[DFT (PBEsol)] hexagonal Gd2O3 (space group P-3m1), (0001) surface, 17.3 Å film (remark: doubtful: it includes the strain energy of another functional's geometry): surface energy = 0.8 J/m2
[DFT (PBE)] Sc₂Sb₂Se₄TeS, atomically thin sheet (remark: doubtful): ionization energy = 4.8 eV
[DFT (r2SCAN)] CdZnTe₂ (space group P3m1, No. 156), substitutional arsenic impurity at the tellurium site (next to 1 Cd and 3 Zn), 12.5% As doping: lattice constant a = 4.390 Å, lattice constant c = 7.375 Å, mean distance from the doped site to its 4 nearest neighbours = 2.477 Å, change in volume per atom = -3.642 %
[PBEsol+D3(BJ)] Ga₃As₂Sb (space group Imm2, No. 44) (remark: doubtful: the gap is so narrow that the bands may be crossed or inverted): calculated band gap = 0.1 eV
[HSE06@PBE] LaAlH₆(112̄0) (space group R3̄m, No. 166), d_slab = 6.4 Å: electron affinity = 2.4 eV
[DFT (PBEsol)] ScZnInO₄ (space group R3m, No. 160), substitutional aluminum impurity at the zinc site, sublattice concentration 1/4 (remark: doubtful): net spin moment of the cell = 0.189 μB, largest spin moment on one atom = 0.035 μB
[DFT (PBEsol)] copper monoxide (space group P4₂/mmc, No. 131), neutral interstitial nitrogen atom, 32-atom simulation cell: largest shift of a host atom = 1.018 Å
[DFT (LDA)] Be₃FeCoZn₃ (space group P4̄m2, No. 115): volume = 10 Å³/atom
[PBE+D3(BJ)] Hf₂ZrTaSe₈ (space group C2/m, No. 12), atomically thin sheet, layer count 2: cleavage energy = 0.5 J/m2
[DFT (LDA)] Cd₄Zn₂Te₅S (space group P1, No. 1): energy of formation = -0.3 eV/atom
[DFT (PBEsol)] MnGe (space group P213), (001) surface, 4.7 Å film: work function = 4.4 eV
[DFT (PBEsol)] Sn₃S₄Se₂, neutral vacancy on the tin sublattice (next to 3 S and 3 Se) in a sheet, 27-atom simulation cell (remark: doubtful): electron affinity = 4.9 eV
[PET-OMat-S (machine-learned potential)] TiFeB₂ (space group Pmn2₁, No. 31) (remark: not the ground state): volume = 9 Å³/atom
[DFT (r2SCAN)] HfTi₇N₄ (space group Amm2, No. 38), neutral vacancy on the nitrogen sublattice (site 1 of 3), 24-atom supercell, referenced to the pure elements: defect formation energy = 4.6 eV
[DFT (LDA)] nickel, film with its surfaces parallel to the (112̄0) planes, around 8 Å in thickness: calculated band gap = 0.0 eV
[DFT (PBEsol)] cubic germanium(II) telluride: lattice constant a = 5.904 Å; vs measured: a = 6.01 Å (β, rock-salt, high-temperature phase, stable above 630-700 K)